DFT results

Task: estimate the r²SCAN+SOC result for the (100) surface of YAu4 (C2/m) (10.0 Å film).
Answer: density of states within about 0.2 eV of the Fermi level 0.393 states/eV per atom

Q: What does PBEsol give for W2Ta5(0001) (R-3m) (13.0 Å film)?
A: The density of states within about 0.2 eV of the Fermi level is 1.115 states/eV per atom.

Q: What does r2SCAN give for the (110) surface of Y5CuTe4 (I4/m) (6.7 Å film) (remark: doubtful: the average over energy may be far from the value at the Fermi level itself, and can even change the other way)?
A: The density of states within about 0.2 eV of the Fermi level is 0.584 states/eV per atom.

Q: What does r²SCAN-L give for the (100) surface of AgAl (C2/m) (12.2 Å film)?
A: The density of states within about 0.2 eV of the Fermi level is 0.382 states/eV per atom.

Task: estimate the r2SCAN result for a (0001)-oriented film of Co2Ir2Ru (about 10 Å thick (on the ordered crystal's own axes), with Cu for the outermost Ir).
Answer: density of states within about 0.2 eV of the Fermi level 0.939 states/eV per atom, spin polarisation near the Fermi level -16.96 % and largest spin moment on one atom 1.984 μB

Q: What does r2SCAN give for the (110) surface of MgHf2Ir3 (P4/mmm) (6.7 Å film) (remark: doubtful)?
A: The density of states within about 0.2 eV of the Fermi level is 0.547 states/eV per atom.

Q: What does SCAN+rVV10 give for MnKSb(100) (P4/nmm) (11.4 Å film) (remark: not the ground state)?
A: The density of states within about 0.2 eV of the Fermi level is 0.539 states/eV per atom, the spin polarisation near the Fermi level is -33.23 % and the largest spin moment on one atom is 4.203 μB.

Q: What does HISS give for SnPdAuAg(110) (F-43m) (13.8 Å film)?
A: The density of states within about 0.2 eV of the Fermi level is 0.260 states/eV per atom.

Task: estimate the r²SCAN+SOC result for Zr2HfAl4C6(10-11) (R-3m) (8.6 Å film).
Answer: density of states within about 0.2 eV of the Fermi level 0.274 states/eV per atom

Task: estimate the PBEsol result for GaInZrSc(110) (P4mm) (6.5 Å film) (remark: doubtful).
Answer: density of states within about 0.2 eV of the Fermi level 1.144 states/eV per atom

Task: estimate the PBEsol result for Rh3FeSc4(100) (I4/mmm) (11.2 Å film).
Answer: density of states within about 0.2 eV of the Fermi level 0.779 states/eV per atom, spin polarisation near the Fermi level -16.29 % and largest spin moment on one atom 2.194 μB

Q: What does BEEF-vdW give for the (11-20) surface of Zr2TiNbN4 (P-6m2) (6.1 Å film)?
A: The density of states within about 0.2 eV of the Fermi level is 0.464 states/eV per atom.